Simulation summary

With r2SCAN+rVV10, we obtain for a (11-20)-oriented surface of HfH2Te (R3m) an ionization energy of 4.96 eV.
With hybrid DFT (HSE06), we obtain for Cs2Bi2O5 (P1) a magnetic moment of 0.00 μB per atom.
With Boltzmann equation in the hybrid HSE06, we obtain for dimolybdenum trioxide (Mo2O3) (R-3c) (temperature: 300) (remark: without scattering by spins, k-mesh untested) a mean lattice thermal conductivity at 300 K by the Boltzmann equation in HSE06 of 7.70 W/(m K), a lattice thermal conductivity in its worst direction at 300 K by the Boltzmann equation in HSE06 of 4.28 W/(m K) and a ratio of the best direction's lattice thermal conductivity to the worst's at 300 K by the Boltzmann equation in HSE06 of 3.39.
Calculations on RbScO2 (R-3m) with DFT (r2SCAN) yield a shear modulus of 65 GPa and a Young's modulus of 163 GPa.